We ran RPBE on a single Ru adatom at a square-microfacet (A-type) step on the Cu(111) surface (remark: the same calculation in r2SCAN+rVV10 missed its lab check on barriers; the adatom is metastable, as it's lower once it enters or rearranges the surface) and found that its Ed on the upper terrace (hop mechanism) is 0.073 eV, its diffusion barrier for hopping along the lower step edge is 0.398 eV, its barrier for adatom descent by rolling over the step edge, from the upper-edge site is 0.806 eV, its step-edge (Ehrlich–Schwoebel) barrier for interlayer hopping, descent saddle minus terrace saddle is 0.704 eV, its push-out barrier for step descent, from the upper edge is 0.078 eV and its Ehrlich-Schwoebel (ES) barrier, exchange mechanism, as descent saddle minus terrace saddle is -0.024 eV. When one W adatom at the triangular-microfaceted B step of the Pt(111) surface is calculated with r2SCAN+rVV10 (remark: this method missed its lab check on barriers; the adatom is metastable, as it's lower once it enters or rearranges the surface; the slab's magnetism may be an artefact), the Ed on the upper terrace (hop mechanism) is 0.342 eV, the diffusion barrier for hopping along the lower step edge is 0.627 eV, the barrier for adatom descent by rolling over the step edge, from the upper-edge site is 1.171 eV, the step-edge (Ehrlich–Schwoebel) barrier for interlayer hopping, descent saddle minus terrace saddle is 0.892 eV, the push-out barrier for step descent, from the upper edge is 0.173 eV and the Ehrlich-Schwoebel (ES) barrier, exchange mechanism, as descent saddle minus terrace saddle is -0.106 eV. We ran r2SCAN+rVV10 on Ag/Ag(111), single adatom at an A-type step (remark: this method missed its lab check on barriers) and found that its Ed on the upper terrace (hop mechanism) is 0.065 eV, its diffusion barrier for hopping along the lower step edge is 0.283 eV, its barrier for adatom descent by rolling over the step edge, from the upper-edge site is 0.463 eV, its step-edge (Ehrlich–Schwoebel) barrier for interlayer hopping, descent saddle minus terrace saddle is 0.415 eV, its push-out barrier for step descent, from the upper edge is 0.328 eV and its Ehrlich-Schwoebel (ES) barrier, exchange mechanism, as descent saddle minus terrace saddle is 0.280 eV. We ran r2SCAN+rVV10 on a single Cu adatom at a B step (with a triangular microfacet) of Au(111) (remark: this method missed its lab check on barriers) and found that its Ed on the upper terrace (hop mechanism) is 0.105 eV, its diffusion barrier for hopping along the lower step edge is 0.255 eV, its barrier for adatom descent by rolling over the step edge, from the upper-edge site is 0.429 eV, its step-edge (Ehrlich–Schwoebel) barrier for interlayer hopping, descent saddle minus terrace saddle is 0.260 eV, its push-out barrier for step descent, from the upper edge is 0.187 eV and its Ehrlich-Schwoebel (ES) barrier, exchange mechanism, as descent saddle minus terrace saddle is 0.018 eV.